Relaxed structures from a DFT study of one NH3 molecule in amorphous GeO2

They can include metastable forms, forms that only their symmetry keeps from distorting, and reference structures, such as a clean host or a free molecule. Many lattices were held, and may come from another functional. Learned potentials proposed many of the starting structures, and made any amorphous part.

A cell of the film with one added NH3 (36 Ge, 3 H, 1 N and 72 O atoms), relaxed in r2SCAN+rVV10:
112
Lattice="11.9924 -0.0531 -0.4534 -0.0619 13.0124 -0.0189 -0.4539 0.0146 11.75" pbc="T T T"
O 10.178 2.866 -0.323
Ge 7.838 6.189 -0.293
Ge 10.572 12.721 -0.344
O 6.114 6.476 0.03
Ge 1.149 11.459 0.127
O 6.053 2.434 0.399
Ge 11.736 3.262 0.404
O 4.695 12.864 0.525
O 11.77 0.742 0.587
O 11.595 5.035 0.597
O 9.185 12.597 0.706
O 4.571 10.071 0.965
Ge 8.424 11.032 0.951
O 8.714 5.537 1.052
Ge 5.252 11.58 1.561
Ge 10.358 5.703 1.661
O 4.107 4.218 1.847
O 9.602 10.057 1.795
Ge 5.498 3.119 1.903
O 6.955 11.327 1.858
O 1.259 11.686 1.877
O 10.613 7.407 1.991
O 2.518 1.139 2.127
Ge 0.933 0.369 2.301
H 3.626 9.116 2.335
O -0.006 2.765 2.538
O 6.819 4.119 2.486
H 2.112 8.505 2.659
Ge 9.572 8.6 2.765
O 7.875 8.2 2.922
O 5.136 1.806 3.055
N 2.925 8.969 3.071
O 4.44 12.026 3.055
Ge 3.83 0.658 3.229
O 10.425 4.823 3.191
H 2.622 9.892 3.402
Ge 11.17 3.258 3.542
Ge 3.662 4.766 3.467
O 3.018 6.383 3.532
O 5.287 8.141 3.815
O 0.363 0.409 3.955
O 2.548 3.523 4.017
O 9.868 2.195 4.077
Ge 6.697 4.585 4.189
Ge 6.905 7.772 4.34
O 10.307 9.017 4.294
Ge 3.677 7.73 4.521
O 5.002 4.606 4.594
O 7.425 6.109 4.654
O 3.108 0.546 4.843
O 1.525 11.084 4.86
O 7.394 3.226 5.005
Ge 1.463 12.821 5.119
O 0.201 3.252 5.419
Ge 9.02 2.816 5.475
Ge 1.89 3.648 5.627
O 2.442 8.512 5.615
O 7.329 8.784 5.721
Ge 10.948 8.353 5.771
O -0.144 6.918 5.999
O 4.415 6.915 6.002
O 9.892 4.214 6.112
O 2.125 5.301 6.126
Ge 1.649 9.947 6.204
O 0.964 0.298 6.713
O 8.624 1.726 6.796
O 2.597 2.678 6.886
O 0.064 9.604 6.865
O 9.75 7.98 6.976
Ge 1.025 6.228 7.115
Ge 8.049 8.289 7.237
O 5.829 1.501 7.32
O 2.479 10.848 7.443
O 7.029 4.123 7.492
Ge 3.849 7.335 7.597
Ge 7.273 2.389 7.739
Ge 10.552 4.448 7.728
Ge 1.951 1.308 7.76
O 4.525 8.954 7.81
O 5.263 11.679 7.819
O 7.14 6.919 7.865
O 2.107 7.279 8.016
O 0.182 5.137 8.208
Ge 5.041 0.325 8.342
Ge 3.996 10.537 8.265
O 3.304 0.418 8.4
Ge 7.715 5.389 8.488
O 7.962 9.473 8.531
O 10.573 2.962 8.649
O 9.465 5.538 8.558
O 4.569 6.435 8.972
O 0.986 1.8 9.118
O 7.808 2.281 9.411
Ge 9.506 2.215 9.811
O 9.955 0.519 9.895
O 5.626 0.633 9.966
O 3.708 10.826 9.972
O 7.255 5.063 10.138
Ge 7.441 9.081 10.158
O 5.714 8.831 10.258
Ge 4.811 7.322 10.474
Ge 1.51 1.611 10.784
O 3.194 2.088 10.88
O 8.215 7.681 10.913
O 3.277 8 11.007
O 7.737 10.551 11.042
O 10.972 11.24 11.047
O 1.371 12.889 11.069
Ge 3.209 9.736 11.239
Ge 4.665 1.241 11.282
O 1.491 9.983 11.496
O 0.685 2.91 11.646

A cell of the film with one added NH3 (36 Ge, 3 H, 1 N and 72 O atoms), relaxed in r2SCAN+rVV10:
112
Lattice="11.9924 -0.0531 -0.4534 -0.0619 13.0124 -0.0189 -0.4539 0.0146 11.75" pbc="T T T"
Ge 10.541 12.676 -0.406
O 6.153 6.394 0.145
Ge 1.167 11.517 0.152
O 6.11 2.41 0.342
Ge 11.764 3.153 0.307
O 11.737 0.767 0.457
O 4.684 12.849 0.482
O 11.65 4.907 0.578
O 9.125 12.601 0.602
O 8.764 5.269 0.891
O 4.614 10.056 0.967
Ge 8.393 11.03 0.956
Ge 10.349 5.549 1.589
Ge 5.233 11.579 1.558
O 4.173 4.262 1.744
Ge 5.544 3.129 1.823
O 10.526 7.248 1.834
O 9.65 10.185 1.804
H 0.108 9.262 1.939
O 6.943 11.39 1.865
O 1.208 11.841 1.883
O 2.505 1.228 2.052
Ge 0.874 0.551 2.264
O 6.885 4.111 2.374
O 0.068 2.634 2.465
Ge 9.89 8.669 2.704
O 8.076 8.323 2.808
N -0.072 9.268 2.945
O 5.123 1.861 2.999
O 4.429 12.09 3.029
O 10.465 4.669 3.121
Ge 3.808 0.711 3.15
H 0.545 8.555 3.343
H 0.221 10.185 3.298
Ge 3.769 4.804 3.368
Ge 11.252 3.135 3.495
O 3.169 6.446 3.543
O 0.328 0.451 3.932
O 5.447 8.053 3.904
O 2.674 3.561 3.952
O 9.954 2.091 4.063
Ge 6.838 4.64 4.056
Ge 7.181 7.834 4.227
O 5.14 4.759 4.47
O 7.64 6.129 4.485
O 10.061 8.736 4.468
Ge 4.002 7.476 4.728
O 3.069 0.607 4.758
O 1.468 11.097 4.752
O 7.482 3.259 4.883
Ge 1.457 12.822 5.047
O 2.714 8.639 5.083
O 0.324 3.177 5.34
Ge 9.071 2.787 5.406
Ge 2.007 3.59 5.564
O 7.455 8.738 5.723
Ge 11.018 8.262 5.821
O -0.135 6.792 6.005
Ge 1.854 9.885 5.972
O 9.986 4.15 6.065
O 2.177 5.233 6.121
O 4.494 6.693 6.231
O 1.027 0.263 6.676
O 8.624 1.689 6.699
O 0.307 9.445 6.673
O 2.727 2.618 6.813
Ge 1.05 6.123 7.108
O 9.906 8.05 7.158
Ge 8.155 8.244 7.248
O 2.685 10.791 7.201
O 5.872 1.379 7.273
O 7.016 4.064 7.407
Ge 2.057 1.257 7.693
Ge 7.281 2.335 7.657
Ge 10.6 4.34 7.704
O 7.227 6.84 7.779
Ge 3.892 7.228 7.78
O 4.562 8.848 7.817
O 2.115 7.298 7.886
O 5.355 11.551 7.932
O 0.221 5.066 8.238
Ge 5.112 0.222 8.339
O 3.373 0.317 8.345
Ge 4.031 10.438 8.269
Ge 7.72 5.3 8.437
O 10.636 2.813 8.55
O 9.475 5.362 8.574
O 7.913 9.398 8.553
O 1.099 1.802 9.034
O 4.505 6.33 9.168
O 7.836 2.273 9.324
Ge 9.53 2.128 9.715
O 9.918 0.421 9.804
O 5.695 0.587 9.95
O 3.54 10.68 9.929
O 7.13 5.039 10.053
Ge 7.415 8.995 10.183
O 5.683 8.739 10.301
Ge 1.583 1.59 10.707
Ge 4.788 7.257 10.653
O 3.265 2.07 10.804
O 8.208 7.579 10.886
O 1.394 12.87 10.983
O 3.244 7.938 11.135
O 7.7 10.458 11.074
O 10.999 11.218 11.052
Ge 4.718 1.209 11.246
O 9.748 2.843 11.309
Ge 3.168 9.686 11.324
Ge 7.39 6.095 11.425
O 0.742 2.877 11.567
O 1.47 9.988 11.644

A cell of the film with one added NH3 (36 Ge, 3 H, 1 N and 72 O atoms), relaxed in r2SCAN+rVV10:
112
Lattice="11.9924 -0.0531 -0.4534 -0.0619 13.0124 -0.0189 -0.4539 0.0146 11.75" pbc="T T T"
Ge 10.699 12.724 -0.398
Ge 8.026 5.997 -0.226
Ge 1.242 11.44 0.186
O 6.025 2.449 0.333
Ge 11.75 3.4 0.269
O 6.337 6.402 0.252
O 11.741 5.16 0.377
O 9.155 12.724 0.403
O 4.582 12.901 0.487
O 11.786 0.753 0.631
O 9.11 5.302 0.921
Ge 8.44 11.21 0.921
O 4.623 10.128 1.101
H 0.684 7.656 1.38
Ge 10.669 6.054 1.548
O 9.81 7.649 1.641
Ge 5.228 11.697 1.577
O 4.063 4.311 1.731
O 6.961 11.655 1.718
Ge 5.477 3.212 1.791
O 1.396 11.746 1.912
O 9.566 10.456 2.034
O 2.537 1.256 2.129
Ge 0.987 0.412 2.299
O 6.814 4.244 2.28
N 0.386 7.27 2.28
O -0.027 2.935 2.419
H 1.183 6.756 2.673
Ge 9.34 8.877 2.769
H 0.196 8.052 2.91
O 5.111 2.021 3.06
O 10.818 5.24 3.133
O 7.611 8.869 3.083
O 4.542 12.226 3.097
Ge 3.85 0.811 3.246
Ge 11.221 3.55 3.407
Ge 3.653 4.822 3.36
O 2.933 6.423 3.598
O 9.793 2.614 3.835
O 0.406 0.451 3.946
Ge 6.756 4.845 3.935
O 2.669 3.545 4.038
O 5.087 8.168 4.029
O 10.403 8.828 4.158
O 7.517 6.385 4.281
O 5.07 5.023 4.375
Ge 6.797 8.001 4.367
O 3.117 0.659 4.851
O 7.375 3.571 4.912
Ge 3.734 7.409 4.864
O 1.612 11.116 4.85
Ge 1.507 12.842 5.098
Ge 8.993 3.072 5.318
O 0.212 3.322 5.302
O 2.44 8.511 5.314
Ge 1.894 3.665 5.605
Ge 10.953 8.326 5.73
O 7.204 8.797 5.875
O 9.893 4.409 6.05
O -0.107 6.904 6.029
O 2.125 5.318 6.127
Ge 1.726 9.908 6.111
O 4.419 6.697 6.331
O 8.625 1.798 6.465
O 0.997 0.285 6.697
O 0.116 9.576 6.738
O 2.573 2.714 6.888
O 9.733 7.974 6.919
O 5.951 1.32 7.248
Ge 1.042 6.225 7.157
Ge 8.031 8.198 7.295
O 2.543 10.67 7.447
Ge 7.381 2.251 7.639
O 7.074 3.985 7.558
Ge 1.985 1.297 7.734
Ge 10.56 4.465 7.677
O 7.167 6.756 7.815
Ge 3.901 7.239 7.915
O 4.601 8.846 7.94
O 5.286 11.569 7.909
O 2.124 7.301 8.046
Ge 5.087 0.248 8.322
O 3.352 0.38 8.304
O 10.598 2.856 8.347
O 0.188 5.16 8.253
Ge 4.021 10.431 8.354
Ge 7.724 5.265 8.563
O 7.956 9.357 8.603
O 9.478 5.416 8.668
O 1.001 1.75 9.084
O 8 1.947 9.25
O 4.575 6.354 9.286
Ge 9.697 2.116 9.645
O 10.33 0.489 9.804
O 5.632 0.622 9.947
O 3.695 10.691 10.054
O 7.187 4.927 10.185
Ge 7.523 8.939 10.25
O 5.789 8.76 10.44
O 8.295 7.438 10.725
Ge 1.51 1.587 10.753
O 3.191 2.093 10.78
Ge 4.934 7.252 10.777
O 1.383 12.865 11.054
Ge 4.638 1.239 11.233
O 9.814 2.919 11.201
O 7.931 10.352 11.163
O 11.055 11.191 11.151
O 3.392 7.923 11.305
Ge 3.273 9.676 11.419
O 0.706 2.906 11.581
O 1.54 9.922 11.611

A cell of the film with one added NH3 (36 Ge, 3 H, 1 N and 72 O atoms), relaxed in r2SCAN+rVV10:
112
Lattice="11.8712 0.3366 -0.1429 0.3368 11.5012 -0.1644 -0.1429 -0.1642 11.8324" pbc="T T T"
O 8.286 4.365 -0.157
Ge 5.842 9.538 -0.153
O 2.389 9.657 -0.096
O 5.651 3.459 0.137
Ge 3.198 8.13 0.175
O 10.484 2.683 0.416
O 3.166 2.206 0.502
Ge 8.904 5.815 0.665
O 7.361 9.673 0.668
O 4.813 8.468 0.778
O 7.803 1.803 1.037
Ge 11.986 11.306 0.98
O 1.03 3.629 1.258
O 2.435 7.183 1.42
Ge 6.45 2.814 1.529
Ge 11.213 3.839 1.547
O 7.584 6.598 1.51
O 10.38 11.662 1.548
O 1.044 0.615 1.622
Ge 1.91 2.151 1.724
O 10.228 5.27 1.722
O 4.779 5.657 2.006
O 0.323 9.505 2.113
Ge 8.667 0.988 2.328
O 9.389 8.767 2.281
Ge 7.876 9.638 2.346
O 5.377 1.776 2.407
O 7.125 4.073 2.558
Ge 6.463 5.673 2.559
Ge 3.449 6.579 2.717
H 3.8 11.113 2.675
O 8.011 11.276 2.919
Ge 10.957 9.12 3.003
O 11.524 3.038 3.086
O 2.594 2.163 3.317
O 11.497 7.475 3.309
O 6.649 9.195 3.513
N 4.27 11.397 3.536
O 4.162 7.954 3.552
H 5.161 10.898 3.614
O 8.935 2.066 3.669
O 2.21 5.757 3.678
Ge 4.309 1.947 3.802
O 6.567 6.414 4.146
O 4.462 3.75 4.24
Ge 5.739 7.958 4.322
H 3.678 11.12 4.325
Ge 10.387 2.745 4.357
Ge 0.99 6.761 4.46
O 10.652 10.054 4.478
O 1.711 8.341 4.827
O 9.901 4.285 5.051
O 5.139 1.409 5.311
O 11.065 1.683 5.579
O 7.132 3.577 5.597
Ge 3.853 4.363 5.756
O 3.935 6.126 5.777
O 0.3 6.08 5.93
O 2.171 3.979 6.039
O 5.494 8.407 5.999
Ge 10.471 9.828 6.214
Ge 8.642 4.136 6.265
O 2.466 10.681 6.32
Ge 5.968 2.511 6.391
Ge 1.78 9.066 6.408
O 9.397 8.466 6.554
O 8.373 5.727 6.92
Ge 4.38 7.376 6.916
O 12.042 9.519 6.945
O 9.828 11.325 6.904
Ge 1.095 4.944 7.008
Ge 10.204 1.443 7.112
O 4.77 3.626 7.07
O 9.116 2.817 7.363
O 2.946 8.245 7.463
O 6.732 1.447 7.559
O 2.119 1.604 7.702
O 0.066 3.738 7.745
Ge 9.112 7.131 7.662
Ge 2.874 11.433 7.869
O 1.954 5.848 8.247
O 5.224 6.621 8.228
O 4.503 10.919 8.316
O 11.327 1.498 8.458
O 10.585 6.685 8.518
Ge 0.764 2.334 8.573
O 7.947 7.565 8.889
Ge 7.106 1.876 9.218
O 6.516 3.537 9.345
O 1.889 10.983 9.272
Ge 6.337 7.19 9.445
O 0.758 8.325 9.547
Ge 1.556 6.751 9.69
O 3.97 1.696 9.792
O 8.729 1.865 9.915
Ge 4.753 0.152 9.987
O 10.361 4.208 9.966
O 6.463 0.492 10.082
Ge 10.663 5.933 10.115
O 5.861 8.755 10.051
O 1.322 2.8 10.166
O 3.748 4.331 10.366
Ge 1.184 9.82 10.358
O 3.087 7.072 10.494
Ge 5.516 4.33 10.555
Ge 2.984 2.778 10.75
O 0.468 5.816 10.72
O 6.176 5.96 10.701
Ge 9.346 3.132 10.927
O 11.695 10.865 11.074
O 9.536 6.659 11.274
O 4.804 10.854 11.362

A cell of the film with one added NH3 (36 Ge, 3 H, 1 N and 72 O atoms), relaxed in r2SCAN+rVV10:
112
Lattice="11.8712 0.3366 -0.1429 0.3368 11.5012 -0.1644 -0.1429 -0.1642 11.8324" pbc="T T T"
O 8.359 4.343 -0.087
O 2.391 9.677 -0.102
O 10.713 2.726 0.152
O 7.482 9.58 0.241
O 5.706 3.595 0.282
Ge 3.216 8.181 0.263
O 3.229 2.193 0.498
Ge 9.037 5.789 0.704
O 4.888 8.482 0.674
Ge 11.93 11.28 0.965
O 7.969 2.017 1.218
O 0.996 0.609 1.437
Ge 11.276 3.69 1.52
O 7.806 6.689 1.542
O 10.322 11.706 1.472
Ge 6.642 3.092 1.648
O 1.147 3.513 1.593
Ge 2.022 1.974 1.741
O 10.385 5.185 1.694
O 2.57 7.478 1.708
Ge 7.911 9.394 1.933
O 9.548 8.791 1.977
O 0.349 9.576 2.191
O 4.955 5.998 2.274
Ge 8.576 0.853 2.381
O 5.608 1.967 2.518
O 7.851 11.03 2.629
O 7.213 4.358 2.713
Ge 6.66 6.045 2.766
O 6.643 8.615 2.819
O 11.228 2.665 2.949
Ge 3.628 6.913 3
Ge 10.964 9.091 2.963
O 2.856 1.631 3.255
O 11.485 7.443 3.283
O 2.337 5.911 3.748
Ge 4.428 2.22 3.762
O 8.794 1.611 3.952
O 4.287 8.213 3.994
O 4.307 3.912 4.22
H 7.151 10.661 4.289
Ge 10.236 2.539 4.35
O 6.766 6.659 4.414
Ge 0.989 6.784 4.448
O 10.465 9.969 4.43
Ge 6.001 8.313 4.519
O 1.601 8.41 4.798
O 9.757 4.137 4.91
N 6.607 10.175 5.021
O 5.072 1.409 5.214
H 5.793 10.766 5.23
O 11.081 1.674 5.626
O 7 3.578 5.608
Ge 3.738 4.399 5.809
O 3.876 6.129 5.838
O 0.262 6.11 5.917
H 7.137 10.118 5.895
O 2.061 3.994 6.034
Ge 8.57 4.078 6.202
Ge 10.432 9.779 6.183
O 5.694 8.267 6.321
Ge 5.876 2.479 6.397
Ge 1.747 9.064 6.403
O 2.309 10.718 6.353
O 9.258 8.493 6.538
O 8.41 5.665 6.872
O 11.981 9.437 6.922
O 9.8 11.289 6.879
Ge 1.026 4.99 7.032
Ge 4.384 7.337 6.984
Ge 10.175 1.409 7.125
O 4.629 3.53 7.053
O 9.013 2.738 7.289
O 2.941 8.264 7.434
O 6.622 1.42 7.567
O 11.875 4.122 7.639
Ge 9.053 7.109 7.614
O 2.039 1.643 7.738
Ge 2.436 -0.041 8.037
O 4.441 10.997 8.229
O 1.942 5.852 8.264
O 5.059 6.445 8.33
O 11.251 1.54 8.505
O 10.556 6.773 8.47
Ge 0.695 2.377 8.61
O 7.886 7.461 8.858
Ge 7.057 1.889 9.222
O 1.846 11.014 9.314
O 6.455 3.536 9.391
Ge 6.265 7.116 9.402
O 0.808 8.31 9.523
Ge 1.557 6.725 9.739
O 3.963 1.742 9.771
O 10.19 4.274 9.764
O 5.714 8.715 9.844
Ge 4.707 0.175 9.919
O 8.682 1.871 9.904
O 6.425 0.481 10.047
Ge 10.617 5.957 10.037
O 1.289 2.829 10.205
O 3.744 4.335 10.441
Ge 1.169 9.8 10.371
Ge 5.508 4.361 10.637
O 0.417 5.764 10.68
O 6.205 5.973 10.746
O 3.016 6.977 10.673
Ge 2.963 2.784 10.756
Ge 9.369 3.158 10.85
O 11.629 10.749 11.078
O 9.574 6.65 11.277
O 4.774 10.825 11.258
Ge 5.704 9.346 11.479

A cell of the film with one added NH3 (36 Ge, 3 H, 1 N and 72 O atoms), relaxed in r2SCAN+rVV10:
112
Lattice="11.8712 0.3366 -0.1429 0.3368 11.5012 -0.1644 -0.1429 -0.1642 11.8324" pbc="T T T"
O 8.329 4.341 -0.095
O 2.39 9.63 -0.096
O 5.743 3.437 0.131
Ge 3.203 8.101 0.158
O 10.644 2.708 0.26
O 7.418 9.504 0.471
O 3.246 2.271 0.554
Ge 8.964 5.784 0.739
O 4.829 8.451 0.724
Ge 12 11.299 1.022
O 7.941 1.898 1.146
O 2.452 7.119 1.378
O 1.081 0.616 1.469
O 1.115 3.574 1.515
Ge 6.595 2.948 1.552
Ge 11.253 3.738 1.563
O 7.681 6.616 1.586
O 10.449 11.751 1.668
Ge 2.004 2.055 1.765
O 10.295 5.187 1.762
O 4.84 5.703 1.946
O 9.642 8.885 1.95
Ge 8.005 9.455 2.125
O 0.453 9.586 2.229
Ge 8.625 0.892 2.411
O 5.509 1.915 2.473
O 7.159 4.197 2.644
Ge 6.475 5.817 2.674
Ge 3.494 6.585 2.693
O 7.869 11.117 2.704
O 11.361 2.774 3.034
Ge 11.034 9.132 2.988
O 2.813 1.778 3.309
O 11.531 7.483 3.307
O 7.19 8.615 3.388
O 4.11 8.03 3.467
H 4.381 10.402 3.589
O 2.237 5.778 3.666
Ge 4.417 2.329 3.763
H 5.983 10.858 3.751
O 8.817 1.786 3.905
O 4.359 4.037 4.196
N 5.225 10.3 4.158
O 6.221 6.486 4.257
Ge 5.683 8.273 4.267
Ge 10.296 2.606 4.381
O 10.54 10.02 4.447
Ge 1.022 6.765 4.468
O 1.698 8.351 4.876
O 9.837 4.196 4.98
H 5.026 10.689 5.082
O 5.049 1.541 5.223
O 11.082 1.678 5.648
O 7.07 3.608 5.585
Ge 3.774 4.502 5.796
O 0.265 6.045 5.894
O 3.692 6.238 5.868
O 2.131 3.961 6.032
O 5.495 8.436 6.042
Ge 8.612 4.119 6.234
Ge 10.423 9.816 6.194
Ge 5.911 2.566 6.397
O 2.362 10.713 6.375
Ge 1.744 9.074 6.459
O 9.332 8.476 6.551
O 8.402 5.711 6.891
Ge 4.366 7.445 6.938
O 11.979 9.484 6.941
O 9.797 11.316 6.907
O 4.719 3.695 7.038
Ge 1.05 4.937 7.003
Ge 10.178 1.429 7.151
O 9.033 2.775 7.327
O 2.942 8.322 7.533
O 6.613 1.46 7.551
Ge 9.098 7.128 7.648
O 2.063 1.626 7.781
O 0.033 3.745 7.775
Ge 2.793 11.443 7.92
O 1.92 5.856 8.223
O 5.215 6.574 8.184
O 4.445 10.955 8.312
O 11.257 1.532 8.532
O 10.577 6.731 8.516
Ge 0.71 2.356 8.643
O 7.944 7.513 8.901
Ge 7.07 1.901 9.203
O 6.476 3.559 9.324
O 1.826 10.998 9.334
Ge 6.314 7.16 9.405
O 0.727 8.316 9.551
Ge 1.537 6.746 9.678
O 3.958 1.717 9.82
O 8.688 1.884 9.91
O 10.266 4.249 9.851
O 5.775 8.733 9.939
Ge 4.736 0.165 9.976
O 6.45 0.495 10.044
Ge 10.642 5.949 10.101
O 1.297 2.816 10.238
O 3.75 4.343 10.423
Ge 1.146 9.792 10.397
O 3.077 7.069 10.459
Ge 5.518 4.345 10.581
O 0.457 5.784 10.694
O 6.179 5.971 10.704
Ge 2.975 2.793 10.783
Ge 9.367 3.149 10.891
O 11.642 10.781 11.139
O 9.567 6.628 11.328
O 4.831 10.839 11.341
Ge 5.699 9.328 11.583

A cell of the film with one added NH3 (36 Ge, 3 H, 1 N and 72 O atoms), relaxed in r2SCAN+rVV10:
112
Lattice="11.8712 0.3366 -0.1429 0.3368 11.5012 -0.1644 -0.1429 -0.1642 11.8324" pbc="T T T"
O 8.323 4.314 -0.061
O 2.398 9.559 -0.074
O 5.717 3.473 0.107
Ge 3.154 7.983 0.134
Ge 5.641 9.666 0.1
O 10.616 2.712 0.327
O 3.26 2.215 0.462
Ge 8.943 5.807 0.694
O 4.793 8.206 0.658
O 7.304 9.557 0.673
O 7.885 1.78 1.032
Ge 12.059 11.314 1.026
O 1.141 3.59 1.378
O 2.427 7.085 1.443
Ge 6.595 2.884 1.466
Ge 11.288 3.817 1.538
O 1.178 0.573 1.613
O 7.669 6.605 1.596
H 3.92 10.793 1.635
Ge 2.038 2.095 1.705
O 10.344 5.285 1.66
N 4.911 10.628 1.832
O 10.194 0.298 1.855
O 4.842 5.639 2.028
H 5.357 11.545 1.965
O 0.386 9.508 2.135
O 9.477 8.8 2.157
Ge 7.909 9.56 2.307
Ge 8.693 0.953 2.364
O 5.48 1.921 2.438
O 7.2 4.096 2.583
Ge 6.514 5.693 2.61
Ge 3.512 6.581 2.727
H 4.983 10.078 2.688
O 8.006 11.222 2.851
Ge 10.996 9.107 2.98
O 11.474 3.019 3.096
O 11.542 7.46 3.243
O 2.823 1.922 3.274
O 4.257 7.96 3.544
O 6.835 9.074 3.603
O 8.864 2.034 3.721
O 2.293 5.756 3.723
Ge 4.441 2.36 3.78
O 6.566 6.354 4.234
O 4.45 4.056 4.268
Ge 10.327 2.744 4.363
Ge 1.003 6.726 4.429
Ge 5.8 7.936 4.402
O 10.625 10.013 4.457
O 1.733 8.283 4.853
O 9.832 4.278 5.072
O 5.047 1.513 5.207
O 11.042 1.697 5.577
O 7.09 3.54 5.599
O 0.208 5.96 5.801
Ge 3.852 4.5 5.873
O 3.922 6.241 5.901
O 2.195 4.004 6.074
O 5.53 8.448 6.054
Ge 10.405 9.761 6.186
Ge 8.587 4.114 6.299
O 2.188 10.713 6.346
Ge 5.925 2.492 6.404
Ge 1.695 9.04 6.42
O 9.263 8.445 6.488
O 11.935 9.285 6.911
O 9.844 11.286 6.894
Ge 1.017 4.935 6.967
O 8.273 5.685 6.987
Ge 4.38 7.508 7.024
Ge 10.195 1.415 7.106
O 4.769 3.64 7.096
O 9.055 2.755 7.36
O 2.926 8.372 7.511
O 6.651 1.399 7.553
O 2.103 1.607 7.7
O 0.038 3.72 7.747
Ge 8.976 7.155 7.654
Ge 2.805 11.416 7.835
O 1.812 5.963 8.143
O 4.468 10.911 8.156
O 5.17 6.756 8.36
O 11.312 1.49 8.46
O 10.476 6.721 8.477
Ge 0.755 2.326 8.578
O 7.854 7.683 8.874
Ge 7.098 1.834 9.211
O 6.571 3.519 9.33
O 1.93 11.005 9.328
Ge 1.423 6.774 9.639
Ge 6.286 7.345 9.589
O 0.685 8.379 9.569
O 4.041 1.676 9.699
Ge 4.755 0.071 9.848
O 8.709 1.824 9.949
O 10.242 4.221 9.869
O 6.466 0.412 10.019
Ge 10.552 5.939 10.055
O 1.364 2.791 10.159
O 5.804 8.878 10.224
O 3.804 4.302 10.316
O 2.965 6.967 10.441
Ge 1.21 9.832 10.396
Ge 5.566 4.352 10.516
Ge 3.056 2.733 10.677
O 0.358 5.804 10.655
O 6.247 5.961 10.706
Ge 9.354 3.117 10.916
O 11.739 10.905 11.124
O 9.451 6.653 11.241
O 4.641 10.896 11.216

A cell of the film with one added NH3 (36 Ge, 3 H, 1 N and 72 O atoms), relaxed in r2SCAN+rVV10:
112
Lattice="11.8712 0.3366 -0.1429 0.3368 11.5012 -0.1644 -0.1429 -0.1642 11.8324" pbc="T T T"
O 8.405 4.328 -0.139
O 2.486 9.591 -0.142
O 5.797 3.497 0.034
Ge 5.733 9.695 0.034
Ge 3.243 8.016 0.065
O 10.694 2.721 0.263
O 3.338 2.251 0.402
Ge 9.019 5.816 0.628
O 4.881 8.238 0.593
O 7.398 9.584 0.603
O 7.96 1.801 0.973
Ge 12.126 11.344 0.96
O 1.212 3.615 1.32
Ge 6.67 2.906 1.396
O 2.508 7.118 1.37
O 1.247 0.602 1.536
Ge 11.361 3.826 1.479
O 7.745 6.624 1.521
Ge 2.112 2.12 1.641
O 10.408 5.287 1.611
H 4.008 10.781 1.599
O 10.254 0.309 1.786
N 5.01 10.659 1.768
H 5.425 11.594 1.865
O 4.915 5.666 1.957
O 9.558 8.821 2.105
O 0.464 9.544 2.078
Ge 7.991 9.582 2.241
Ge 8.76 0.973 2.308
O 5.551 1.948 2.366
O 7.277 4.12 2.51
Ge 6.588 5.716 2.537
H 5.134 10.137 2.635
Ge 3.586 6.611 2.658
O 8.074 11.241 2.795
Ge 11.077 9.14 2.925
O 11.549 3.005 3.025
O 2.897 1.942 3.21
O 11.622 7.493 3.188
O 4.331 7.984 3.481
O 6.904 9.094 3.526
O 8.94 2.045 3.671
Ge 4.515 2.383 3.712
O 2.368 5.789 3.657
O 4.524 4.079 4.2
O 6.642 6.375 4.162
Ge 10.409 2.753 4.303
Ge 5.875 7.955 4.333
Ge 1.085 6.761 4.371
O 10.704 10.046 4.401
O 1.815 8.319 4.793
O 9.918 4.293 5.001
O 5.127 1.535 5.136
O 11.126 1.716 5.524
O 7.17 3.567 5.528
O 0.296 5.996 5.747
Ge 3.933 4.521 5.808
O 4.004 6.262 5.84
O 2.275 4.03 6.006
O 5.614 8.469 5.987
Ge 10.49 9.793 6.131
Ge 8.669 4.141 6.226
Ge 6.009 2.513 6.331
O 2.288 10.744 6.287
O 9.355 8.472 6.433
Ge 1.786 9.074 6.361
O 9.924 11.314 6.843
Ge 1.104 4.962 6.906
O 8.362 5.715 6.909
O 12.026 9.332 6.853
O 4.85 3.657 7.028
Ge 4.467 7.529 6.961
Ge 10.275 1.443 7.053
O 9.134 2.785 7.293
O 6.736 1.424 7.482
O 3.015 8.395 7.45
O 2.183 1.641 7.642
Ge 9.064 7.177 7.592
O 0.121 3.75 7.683
Ge 2.893 11.452 7.779
O 1.907 5.982 8.084
O 4.556 10.949 8.099
O 5.264 6.781 8.296
O 11.391 1.523 8.408
O 10.563 6.739 8.416
Ge 0.835 2.358 8.521
O 7.947 7.701 8.817
Ge 7.186 1.869 9.137
O 6.658 3.553 9.256
O 2.01 11.038 9.267
Ge 6.376 7.371 9.529
O 0.774 8.406 9.501
O 4.118 1.711 9.637
Ge 1.514 6.804 9.573
Ge 4.84 0.112 9.79
O 10.345 4.24 9.813
O 8.799 1.849 9.87
O 6.55 0.458 9.96
Ge 10.646 5.961 9.996
O 1.445 2.829 10.1
O 3.889 4.335 10.248
O 5.895 8.906 10.159
Ge 1.291 9.861 10.333
Ge 5.651 4.379 10.446
O 3.058 7.001 10.373
Ge 3.137 2.769 10.617
O 0.452 5.835 10.592
O 6.332 5.988 10.646
Ge 9.445 3.134 10.846
O 11.813 10.923 11.059
O 9.544 6.666 11.186
O 4.732 10.928 11.156
